Simulation summary

Compound & Symmetry & Case & Method & Remark & Result \\
\hline
ZrVP & Pnma & -1% biaxial strain in the (100) plane & DFT-PBE & - & density of states within about 0.4 eV of the Fermi energy 0.502 states/eV per atom \\
AuCuAl4 & Cccm & - & DFT-PBE & - & density of states within about 0.4 eV of the Fermi energy 0.360 states/eV per atom \\
PtBiSb & R3 & -1.5% biaxial strain in the (0001) plane, other dimensions held & LAK & - & density of states within about 0.4 eV of the Fermi energy 0.191 states/eV per atom \\
monoclinic HfRuTi$_{2}$O$_{8}$ & No. 3 & - & DFT-PBEsol & - & density of states within about 0.4 eV of the Fermi energy 0.298 states/eV per atom; largest local magnetic moment (spin contribution) 1.351 Bohr magnetons \\
monoclinic Si$_{6}$C$_{5}$Ge & No. 8 & -0.8% uniaxial strain along [001] & DFT (LDA) & - & density of states within about 0.4 eV of the Fermi energy 0.081 states/eV per atom \\
TiNb3O8 & Immm & -1% biaxial strain in the (001) plane & RPBE & - & density of states within about 0.4 eV of the Fermi energy 0.392 states/eV per atom \\
trigonal Ti$_{4}$S$_{2}$Se$_{3}$Te$_{3}$ & No. 156 & on the lattice of Mo4S2Se3Te3 & r2SCAN+rVV10 & - & density of states within about 0.4 eV of the Fermi energy 0.660 states/eV per atom \\
In2Al4NSb5 & P3m1 & at 4.5 GPa & DFT (LDA) & - & density of states within about 0.4 eV of the Fermi energy 0.147 states/eV per atom \\
monoclinic Mo$_{5}$CrN$_{6}$ & No. 12 & -1% biaxial strain in the (001) plane & DFT (LDA) & - & density of states within about 0.4 eV of the Fermi energy 0.549 states/eV per atom \\
infinite-layer SrFeO$_{2}$ & - & no spin & optB88-vdW & - & density of states within about 0.4 eV of the Fermi energy 1.118 states/eV per atom; total energy with respect to the ferromagnetically initialised solution 740.8 meV per Fe atom \\
Si2CGe & P3m1 & -3% biaxial strain in the (0001) plane & RPBE & - & density of states within about 0.4 eV of the Fermi energy 0.264 states/eV per atom \\
monoclinic TiMo$_{2}$SnTe$_{8}$ & No. 12 & - & DFT-PBEsol & - & density of states within about 0.4 eV of the Fermi energy 0.570 states/eV per atom \\
trigonal PbSi$_{7}$C$_{4}$Ge$_{4}$ & No. 156 & at 2.5 GPa & DFT-PBEsol & - & density of states within about 0.4 eV of the Fermi energy 0.273 states/eV per atom \\
tetragonal Fe$_{2}$CoPt & No. 99 & - & DFT-PBEsol & - & density of states within about 0.4 eV of the Fermi energy 0.869 states/eV per atom; spin polarization near the Fermi level -45.01 %; largest local magnetic moment (spin contribution) 2.863 Bohr magnetons \\
cubic Sr$_{4}$Bi$_{3}$ & No. 220 & +2.4% uniaxial strain along [111] & DFT (LDA) & doubtful & density of states within about 0.4 eV of the Fermi energy 0.546 states/eV per atom \\
In3Al3N4P2 & P3m1 & - & PBE+D3(BJ) & - & density of states within about 0.4 eV of the Fermi energy 0.203 states/eV per atom \\
monoclinic Mn$_{2}$ZnS$_{3}$ & No. 12 & C2/m order & optB88-vdW & not the ground state & density of states within about 0.4 eV of the Fermi energy 0.581 states/eV per atom; spin polarization near the Fermi level -30.22 %; largest local magnetic moment (spin contribution) 3.962 Bohr magnetons \\
trigonal CoZnO$_{2}$ & No. 156 & spins alternating (10-10) planes & DFT-PBEsol & doubtful & density of states within about 0.4 eV of the Fermi energy 0.354 states/eV per atom \\
Li2CSe3 & P63/mcm & - & AM05 & - & density of states within about 0.4 eV of the Fermi energy 0.162 states/eV per atom \\
monoclinic MnVNP & No. 9 & -1.6% biaxial strain in the (001) plane & rev-vdW-DF2 & doubtful: the average over energy may be far from the value at the Fermi level itself, and can even change the other way & density of states within about 0.4 eV of the Fermi energy 0.771 states/eV per atom \\
monoclinic PbSi$_{11}$ & No. 8 & - & DFT-PBE & - & density of states within about 0.4 eV of the Fermi energy 0.072 states/eV per atom \\
hexagonal W$_{5}$N$_{6}$ & No. 193 & - & DFT (r2SCAN) & - & density of states within about 0.4 eV of the Fermi energy 0.122 states/eV per atom \\
trigonal Si$_{2}$C & No. 156 & at 6 GPa & DFT-PBEsol & - & density of states within about 0.4 eV of the Fermi energy 0.151 states/eV per atom \\
trigonal NbSiC$_{2}$ & No. 156 & -2.4% uniaxial strain along [0001] & DFT-PBEsol & - & density of states within about 0.4 eV of the Fermi energy 0.218 states/eV per atom; strain energy E$_{s}$ 8.316 meV per atom; uniaxial normal stress (compression negative) -8.788 GPa \\